Q: What does r²SCAN give for Ti diffusion by exchange with a vacancy in nickel monoaluminide (No. 221) (on Ni's site, paired with a vacancy of Ni)?
A: The magnetic moment of Ti (at the transition state) is 0.89 μB, the relaxation volume (at the transition state) is 12.9 Å³, the shortest Ti-Al distance (at the transition state) is 2.58 Å and the shortest Ti-Ni distance (at the transition state) is 2.81 Å.